1. isolated Ag adatom on Al(111) at an A step (square microfacet): transition-state theory on r2SCAN+rVV10 (remark: this method missed its lab check on barriers; the prefactor is assumed, and may be tenfold off; only a scale, as the barrier is under 3 kT) step-edge exchange rate per path for adatom descent at 25 °C 2.7e+11 s⁻¹, step-edge exchange rate per path for adatom descent at 100 °C 3.8e+11 s⁻¹, step-edge exchange rate per path for adatom descent at 250 °C 5.5e+11 s⁻¹, step-edge exchange rate per path for adatom descent at 400 °C 6.7e+11 s⁻¹